[SevenNet-0 (machine-learned potential)] CoZrBC (P4/nmm, tetragonal) (remark: without LO-TO splitting): top optical phonon = 1016 cm-1
[r2SCAN] Pd3Cu13 (Amm2), neutral Pd vacancy (next to 11 Cu and 1 Pd), 32-atom cell: density of states within about 0.4 eV of the Fermi level = 0.299 states/eV per atom
[LDA] CuPd₂V (P4/mmm, tetragonal), (110) face, 3.8 Å film (remark: doubtful: it includes the strain energy of another functional's geometry): surface energy = 2.5 J/m2
[r2SCAN] LiCl₂ (P1̄, triclinic), Na_Li, 1 in 8 (remark: doubtful: it includes the strain energy of another functional's geometry): substitution energy = 0.1 eV
[optPBE-vdW] AlAgY (P31m, trigonal), Ni_Ag (next to 6 Al and 3 Y), 1 in 9 (remark: doubtful: it includes the strain energy of another functional's geometry): substitution energy = -0.8 eV
[HSE06] AlIn₅P₂As₄ (P3m1, trigonal), V_As (q = 0) (site 4 of 4), 48-atom cell, from the pure elements (remark: doubtful: it includes the strain energy of another functional's geometry): defect formation energy = 2.9 eV
[r2SCAN] Ni₂V₄P₃, thin film exposing the (010) face, about 10 Å thick ({10-10} on the underlying hexagonal axes), with W for the outermost V: work function = 4.3 eV
[r2SCAN] Ag₃KTe₂ (C2/m, monoclinic), (110) face, 13.0 Å film: surface energy = 0.3 J/m2
[r2SCAN] CuPd₂Mg (I4/mmm, tetragonal), Cd_Pd (site 1 of 2), 1 in 16: lattice constant a = 4.138 Å, lattice constant c = 13.49 Å, mean distance from the doped site to its 8 nearest neighbours = 2.785 Å, change in volume per atom = 1.579 %
[r2SCAN] NbScN₂ (P6₃/mmc, hexagonal) (remark: doubtful: the gap is so narrow that the bands may be crossed or inverted): theoretical band gap = 0.1 eV
[MS-B86bl] TaNbCSe2 (P3m1), sheet, 3 layers: density of states within about 0.2 eV of the Fermi level = 0.221 states/eV per atom
[r2SCAN+SOC] Co₅Mo (P6̄2m, hexagonal), (101̄0) face, 7.5 Å film: net moment = 1.3 μB/atom
[r2SCAN] Ga₂InTi₅ (I4/mcm, tetragonal), V_Ga (q = 0), 32-atom cell: mean outward shift of the defect site's first shell of neighbours = -0.021 Å, largest shift of a host atom = 0.248 Å
[PBEsol] WMoPt2 (P4/mmm), neutral Mo vacancy, 32-atom cell, from the pure elements: defect formation energy = 1.8 eV
[r2SCAN+SOC] RhHfGe (P31m, trigonal), Ga_Ge (next to 3 Hf and 6 Rh), 1 in 9: density of states within about 0.4 eV of the Fermi level = 0.529 states/eV per atom
[rVV10] 1T-NbS2 (P-3m1), Ge substituting for Nb, 1 in 9: density of states within about 0.4 eV of the Fermi level = 0.488 states/eV per atom
[TM] Hf4Se5Te3 (Pm) (remark: doubtful: it includes the strain energy of another functional's geometry): energy of formation = -1.2 eV/atom
[rev-vdW-DF2] Ge₄SSe₃ (Cmc2₁, orthorhombic), 2D form, 1 layer: hole mass (harmonic mean over directions) = 0.233 m_e
[r2SCAN+D4] In₂Se₂S₃ (C2/m, monoclinic) (remark: doubtful: it includes the strain energy of another functional's geometry): energy of mixing from In2Se5 and In2S5 in the C2/m structure = -7.489 meV/atom
[r2SCAN+rVV10] FeC₆N₆H₈O₂ (C2/m, monoclinic), S_O, 1 in 4: theoretical gap between filled and empty levels = 0.695 eV
[r2SCAN] LaIr2O6 (P-31m): density of states within about 0.4 eV of the Fermi level = 0.432 states/eV per atom, spin polarisation near the Fermi level = -39.24 %, largest spin moment on one atom = 0.739 μB
[HISS] BaCo2O3 (P2/m): volume = 15 Å³/atom
[HSE06] Cu2AlBSe4 (I-4): theoretical widest gap near the Fermi level = 2.639 eV, theoretical gap between filled and empty levels = 2.639 eV
[PBEsol] ZnMgCaGe₂ (F222, orthorhombic): volume = 20 Å³/atom